Calculated properties

Q: What does PBEsol on HSE06 geometries give for interstitial cobalt in 4H-silicon carbide (4H polytype, charge +1, spin 1, about C3v symmetry, nucleus: Si with 4 C at 1.87 to 1.88 Å, 3.96 Å from the atom with the most spin, mean of 3 alike) (remark: the isotropic part lacks core polarization)?
A: The isotropic hyperfine constant a(²⁹Si) is -17.4 MHz and the anisotropic HF interaction constant b for ²⁹Si (defined by A∥ = a + 2b) is -2.35 MHz.

Task: estimate the PBEsol on HSE06 geometries result for interstitial fluorine adjacent to a lattice vacancy in silicon (Si) (charge 0, spin 1/2, about Cs symmetry, nucleus: Si with 3 Si at 2.32 to 2.33 Å, with the most spin) (remark: the isotropic part lacks core polarization).
Answer: isotropic hyperfine constant a(²⁹Si) -196 MHz and anisotropic HF interaction constant b for ²⁹Si (defined by A∥ = a + 2b) -45.5 MHz